Computed values

AsGa2In2Sb3 (P3m1, trigonal); PET-MAD-S 1.6 (machine-learned potential); softest optical mode frequency at q = 0 (negative if unstable) 30.26 cm-1
FeMn3Ni2 (P4/mmm, tetragonal), biaxial ε∥ = -1.5%, (110) plane; SevenNet-l3i5 (machine-learned potential) (remark: doubtful: it relaxed to a cell whose proportions differ from the given one's by over 8%); softest optical mode frequency at q = 0 (negative if unstable) 132.3 cm-1
MoP2 (C2/m, monoclinic), biaxial ε∥ = +3%, (001) plane; r²SCAN; softest optical mode frequency at q = 0 (negative if unstable) 170.6 cm-1
Ca2GaSn (P4/mmm, tetragonal); GGA-PBEsol; softest optical mode frequency at q = 0 (negative if unstable) 30.84 cm-1
AgGa3Rh2 (P4/mmm, tetragonal); HSE (remark: doubtful: it relaxed to a cell whose proportions differ from the given one's by over 8%); softest optical mode frequency at q = 0 (negative if unstable) 30.89 cm-1
C2Nb3P2Zr (P3m1, trigonal), lattice parameters set to TiNb3C2P2 values; PET-MAD-S 1.6 (machine-learned potential); softest optical mode frequency at q = 0 (negative if unstable) 123.2 cm-1
K6O2S (P-31m, trigonal); GGA-PBEsol; softest optical mode frequency at q = 0 (negative if unstable) 38.22 cm-1
Mo3Ni (Pm-3n, cubic); GGA-PBEsol; softest optical mode frequency at q = 0 (negative if unstable) 114.1 cm-1
PbGeP2 (I-42d); rev-vdW-DF2; softest optical mode frequency at q = 0 (negative if unstable) 49.68 cm-1
GaLiPdZr (F-43m, cubic); GGA-PBEsol; softest optical mode frequency at q = 0 (negative if unstable) 166.9 cm-1; birefringence Δn (ne − no) 0.000
AgBa4Ge4Zn3 (I-42m, tetragonal); GGA-PBEsol; softest optical mode frequency at q = 0 (negative if unstable) 43.80 cm-1
Al2N5Sc2Y (R3m, rhombohedral); PET-OMAD-S (machine-learned potential); softest optical mode frequency at q = 0 (negative if unstable) 111.0 cm-1; average lattice thermal conductivity at 300 K 7.939 W/m-K; phonon thermal conductivity κph in the plane normal to c at 300 K 8.423 W/m-K; lattice thermal conductivity parallel to c (300 K) 6.970 W/m-K; isotopically pure lattice thermal conductivity κ_pure at 300 K, averaged over x, y and z 7.940 W/m-K
Al2AsInP2 (I-4m2, tetragonal), -3.6% [110] uniaxial strain; GGA-PBEsol; softest optical mode frequency at q = 0 (negative if unstable) 74.74 cm-1; average lattice thermal conductivity at 300 K 24.54 W/m-K; phonon thermal conductivity κph in the plane normal to c at 300 K 27.91 W/m-K; isotopically pure lattice thermal conductivity κ_pure at 300 K, averaged over x, y and z 24.60 W/m-K
ClSbSe (C2/m, monoclinic), under biaxial strain of +3% in the (100) plane, other dimensions fixed; r2SCAN+D3(BJ); softest optical mode frequency at q = 0 (negative if unstable) -57.13 cm-1
C2H3AgClN (P21/m, monoclinic), 6 GPa; r2SCAN+D3(BJ); softest optical mode frequency at q = 0 (negative if unstable) 39.15 cm-1
Cs2F6MnV (Fm-3m, cubic); PBEsol+U; softest optical mode frequency at q = 0 (negative if unstable) 81.45 cm-1